DFT results

| formula | space group | case | theory | remark | result |
|---|---|---|---|---|---|
| La2YGa | P4/mmm | - | r²SCAN+SOC | doubtful | density of states N(E) averaged over approximately EF ± 0.2 eV 0.931 states/eV per atom |
| HfPt2 | I4/mmm | - | MS-B86bl | - | density of states N(E) averaged over approximately EF ± 0.2 eV 0.593 states/eV per atom; Fermi-surface average of vF 4.132 10⁵ m/s |
| HfTaB4 | P6/mmm | - | PBEsol | - | density of states N(E) averaged over approximately EF ± 0.2 eV 0.207 states/eV per atom; unscreened plasma energy averaged over polarisation directions 7.363 eV; ωp (basal plane) 7.533 eV; intraband plasma energy for polarisation parallel to the c axis 7.011 eV; orientationally averaged ρλ figure of merit 8.924 10⁻¹⁶ Ω m²; ρλ figure of merit for basal-plane transport 8.568 10⁻¹⁶ Ω m² |
| NbMoAs2 | Imm2 | - | AM05 | - | density of states N(E) averaged over approximately EF ± 0.2 eV 0.408 states/eV per atom; Fermi-surface average of vF 4.457 10⁵ m/s |
| Ta2Se | P4/nmm | -2.4% [110] uniaxial strain, lateral dimensions fixed | MN15-L | - | density of states N(E) averaged over approximately EF ± 0.2 eV 0.615 states/eV per atom |
| Ta3Nb3Ir2 | Pmm2 | - | r2SCAN | - | density of states N(E) averaged over approximately EF ± 0.2 eV 0.459 states/eV per atom |
| MoNbV4 | F-43m | - | r2SCAN | doubtful: the average over energy may be far from the value at the Fermi level itself, and can even change the other way | density of states N(E) averaged over approximately EF ± 0.2 eV 0.495 states/eV per atom |
| AgSn2 | Fm-3m | +0.8% isotropic strain within the (111) plane | r²SCAN+SOC | doubtful | density of states N(E) averaged over approximately EF ± 0.2 eV 0.478 states/eV per atom; Fermi-surface average of vF 10.53 10⁵ m/s |
| Sn3Si2C3 | Fmm2 | using the Ge3Si2C3 cell parameters | TM | - | density of states N(E) averaged over approximately EF ± 0.2 eV 0.123 states/eV per atom |
| TiIn6 | Fm-3m | - | HSE06 | - | density of states N(E) averaged over approximately EF ± 0.2 eV 0.487 states/eV per atom |
| Pd5Sn | R32 | using the Au5Sn cell parameters | optB88-vdW | - | density of states N(E) averaged over approximately EF ± 0.2 eV 0.846 states/eV per atom |
| ZnCdO2 | P4/mmm | - | PBEsol+U | - | density of states N(E) averaged over approximately EF ± 0.2 eV 0.109 states/eV per atom |
| ZrRuPdSi2 | I-4m2 | - | r2SCAN | - | density of states N(E) averaged over approximately EF ± 0.2 eV 0.395 states/eV per atom; unscreened plasma energy averaged over polarisation directions 4.861 eV; ωp (basal plane) 4.170 eV; intraband plasma energy for polarisation parallel to the c axis 6.010 eV; orientationally averaged ρλ figure of merit 13.01 10⁻¹⁶ Ω m²; ρλ figure of merit for basal-plane transport 16.68 10⁻¹⁶ Ω m² |
| BeCuSn2As4 | I-42m | - | r2SCAN | - | density of states N(E) averaged over approximately EF ± 0.2 eV 0.480 states/eV per atom |
| BaCuAlSi2 | I-4m2 | +1.6% uniaxial strain parallel to [001] | SG4 | - | density of states N(E) averaged over approximately EF ± 0.2 eV 0.271 states/eV per atom; E_strained − E_unstrained 1.571 meV per atom; applied uniaxial stress (σ > 0 for tension) 1.550 GPa |
| In4NAs2Sb | P3m1 | - | LDA | - | density of states N(E) averaged over approximately EF ± 0.2 eV 0.140 states/eV per atom |
| VWRhPt | Pmmm | - | r2SCAN | - | density of states N(E) averaged over approximately EF ± 0.2 eV 0.516 states/eV per atom; Fermi-surface average of vF 6.012 10⁵ m/s |
| LaLiZn2Al | Imm2 | using the LaPdZn2Al cell parameters | OFR2 | - | density of states N(E) averaged over approximately EF ± 0.2 eV 0.844 states/eV per atom |
| Cu2Si | Fm-3m | - | LDA | - | density of states N(E) averaged over approximately EF ± 0.2 eV 0.355 states/eV per atom; Fermi-surface average of vF 10.87 10⁵ m/s; GH 35.98 GPa; Hill Young's modulus EH 99.54 GPa; C11 173.2 GPa; C12 126.7 GPa |
| TiCuB | Cmcm | -2.25% biaxial strain in the (001) plane | PBEsol | - | density of states N(E) averaged over approximately EF ± 0.2 eV 0.338 states/eV per atom; E_strained − E_unstrained 13.68 meV per atom; mean in-plane stress (negative in compression) -9.482 GPa |
| MgSrRh4 | F-43m | - | optB88-vdW | - | density of states N(E) averaged over approximately EF ± 0.2 eV 1.101 states/eV per atom |
| IrGe | P4/nmm | using the NiGe cell parameters | LDA | - | density of states N(E) averaged over approximately EF ± 0.2 eV 0.723 states/eV per atom; Fermi-surface average of vF 4.384 10⁵ m/s |
| La2RuP | Amm2 | - | LDA (VWN) | - | density of states N(E) averaged over approximately EF ± 0.2 eV 0.824 states/eV per atom; Fermi-surface average of vF 2.793 10⁵ m/s |
| TaCrSiC3 | P3m1 | using the TaMoSiC3 cell parameters | r2SCAN | - | density of states N(E) averaged over approximately EF ± 0.2 eV 0.329 states/eV per atom; spin polarisation of the electronic states near the Fermi level -45.48 %; maximum local spin moment 2.156 Bohr magnetons |
| CuSnAs | P63mc | - | HSE06 | - | density of states N(E) averaged over approximately EF ± 0.2 eV 0.290 states/eV per atom |
| In | Pm-3n | - | PBEsol | - | density of states N(E) averaged over approximately EF ± 0.2 eV 0.460 states/eV per atom |
| CoPt2 | Immm | - | r²SCAN+SOC | - | density of states N(E) averaged over approximately EF ± 0.2 eV 0.770 states/eV per atom; maximum local spin moment 2.152 Bohr magnetons; maximum absolute site-resolved orbital moment m_orb 0.055 Bohr magnetons |
| Y3RuAl3Si2 | P-62m | - | SG4 | - | density of states N(E) averaged over approximately EF ± 0.2 eV 0.369 states/eV per atom; GH 73.72 GPa; Hill Young's modulus EH 178.6 GPa; C11 174.3 GPa; C12 41.38 GPa; C13 78.48 GPa |
| BeTa | Cmcm | using the BeZr cell parameters | PBEsol+SOC | - | density of states N(E) averaged over approximately EF ± 0.2 eV 0.805 states/eV per atom; Fermi-surface average of vF 3.806 10⁵ m/s |
| BaAuSn | P-6m2 | - | WC | - | density of states N(E) averaged over approximately EF ± 0.2 eV 0.675 states/eV per atom; Fermi-surface average of vF 4.268 10⁵ m/s |
| ZrNi4Au | F-43m | - | r²SCAN+rVV10 | - | density of states N(E) averaged over approximately EF ± 0.2 eV 0.585 states/eV per atom |
| Sc3NiGa3Si2 | P-62m | - | r²SCAN-L | - | density of states N(E) averaged over approximately EF ± 0.2 eV 0.480 states/eV per atom |